Computed values

When the (001) surface plane of cesium triiodide (Pnma) (15.1 Å thick) is calculated with DFT (PBE), the electron affinity is 4.1 eV.
When the (110) surface plane of stishovite (silica) (P4$_{2}$/mnm) (11.9 Å thick) is calculated with HSE06@PBE, the electron affinity is 3.3 eV. Experiment gives SiO2 (amorphous) an electron affinity of 0.9 eV (298 K).
We ran DFT (PBEsol) on the (001) surface plane of bronze-phase titanium dioxide (18.8 Å thick) and found that its electron affinity is 4.4 eV. Experimentally, TiO2 (phase not stated) has an electron affinity of 4.1 eV (from conduction band minimum versus vacuum).
When the (11$\bar{2}$0) surface plane of Zn$_{3}$S$_{2}$Se (P3m1) (5.8 Å thick) is calculated with DFT (PBEsol), the electron affinity is 3.7 eV.
We ran RPBE on the (11$\bar{2}$0) surface plane of InBP$_{2}$ (R3m) (7.4 Å thick) and found that its electron affinity is 4.3 eV.
When the (010) surface of α-SnS (Pnma) (6.0 Å film) is calculated with DFT-LDA (remark: doubtful), the electron affinity is 4.5 eV. Measurements on SnS (Pnma) find an electron affinity of 3.65 eV (single crystal, 300 K, XPS and IPES).
When the (11$\bar{2}$0) surface plane of ferroelectric lithium niobate (5.1 Å thick) is calculated with WC, the electron affinity is 2.7 eV. As measured, LiNbO3 (R3c) has an electron affinity of 1.5 eV.
We ran revTPSS on a (110)-oriented slab of zinc selenide (approximately 8 Å thick, with Te on the outermost Se sites) and found that its electron affinity is 3.2 eV.
We ran DFT (PBEsol) on the (010) surface plane of ordered Ge$_{0.125}$Si$_{0.875}$ (Cmm2) (d$_{slab}$ = 14.2 Å, hydrogen termination) and found that its electron affinity is 4.0 eV.
We ran PBE+D3 on an isolated sheet of Hg$_{2}$SiO$_{4}$ (Fddd) (2-layer) and found that its electron affinity is 4.0 eV.
We ran DFT (PBEsol) on the (110) surface plane of rocksalt magnesium oxide (8.9 Å thick) and found that its electron affinity is 2.6 eV. In experiments on MgO (Fm-3m), the electron affinity is 1 eV.
When a sheet of W2Mo2S5Se3 (Cm) (1 layer) is calculated with HSE06@PBE (remark: doubtful), the electron affinity is 3.4 eV.
We ran HSEsol on an isolated sheet of PbAs$_{2}$Se$_{2}$Te$_{2}$ (R$\bar{3}$m) (2-layer) and found that its electron affinity is 4.6 eV.
When the (110) surface plane of diamond cubic silicon (d$_{slab}$ = 9.6 Å, hydrogen termination) is calculated with SCAN, the electron affinity is 3.6 eV.
When the (110) surface plane of pyrite-type zinc diselenide (Pa$\bar{3}$) (6.7 Å thick) is calculated with WC, the electron affinity is 4.4 eV.
We ran DFT (PBEsol) on an isolated sheet of ordered GeTe$_{0.75}$Se$_{0.25}$ and found that its electron affinity is 3.5 eV.
When the (100) surface plane of ordered Sn$_{0.25}$Si$_{0.75}$ (Pmn2$_{1}$) (d$_{slab}$ = 4.0 Å, hydrogen termination) is calculated with HSE06@PBE, the electron affinity is 2.7 eV.
When the (11$\bar{2}$0) surface plane of GaAlAsSb (R3m) (8.3 Å thick) is calculated with PBE0@PBE, the electron affinity is 3.5 eV.
We ran r²SCAN+D3(BJ) on the (001) surface plane of lead(II) fluoride (P4$_{1}$2$_{1}$2) (12.1 Å thick) and found that its electron affinity is 2.1 eV.
We ran DFT (r2SCAN) on the (010) surface plane of iron nickel boride (FeNiB$_{2}$) (P2$_{1}$/m) (7.5 Å thick) (remark: doubtful) and found that its electron affinity is 5.2 eV.
When the (11$\bar{2}$0) surface plane of scandium silver sulfide (ScAgS$_{2}$) (R3m) (7.4 Å thick) is calculated with hybrid DFT (HSE06), the electron affinity is 3.5 eV.
When the (010) surface plane of tantala (Cmmm) (13.0 Å thick) is calculated with HSE06@PBE, the electron affinity is 4.0 eV. As measured, Ta2O5 (phase not stated) has an electron affinity of 3.2 eV.
We ran hybrid DFT (HSE06) on an isolated sheet of r-boron nitride (4-layer) (remark: doubtful) and found that its electron affinity is 0.9 eV. Experimentally, BN (cubic, F-43m) has an electron affinity of -0.3 eV.
We ran DFT (PBEsol) on a (100)-oriented slab of zirconium dioxide (approximately 9 Å thick, with Ti on the outermost Zr sites) and found that its electron affinity is 4.3 eV.
When the (100) surface of Sr2CN2Cl2 (C2/m) (4.8 Å film) is calculated with HSE06@PBE, the electron affinity is 1.4 eV.
When the (010) surface plane of indium gallium nitride (InGa$_{2}$N$_{3}$) (Imm2) (10.0 Å thick) is calculated with rev-vdW-DF2, the electron affinity is 5.3 eV.
We ran PBE+D3(BJ) on the (110) surface plane of chalcopyrite silver thiogallate (I$\bar{4}$2d) (12.0 Å thick) and found that its electron affinity is 4.1 eV.
We ran optB88-vdW on the (110) surface plane of mercury telluride (F$\bar{4}$3m) (4.7 Å thick) and found that its electron affinity is 3.7 eV. Experiment gives HgTe (F-43m) an electron affinity of 5.5 eV.
We ran optB86b-vdW on an isolated sheet of InGaSSe (R3m) (1 layer thick) and found that its electron affinity is 4.7 eV.
When the (100) surface plane of In$_{2}$AlP$_{2}$As (Imm2) (8.3 Å thick) is calculated with HSE06@PBE, the electron affinity is 3.6 eV.
When an isolated sheet of ordered GaSe$_{0.5}$S$_{0.5}$ (R3m) (2-layer) is calculated with PBE+D3(BJ) (remark: doubtful), the electron affinity is 3.7 eV.
We ran HSE06@PBE on the (110) surface plane of zircon-type yttrium arsenate (5.0 Å thick) and found that its electron affinity is 3.4 eV.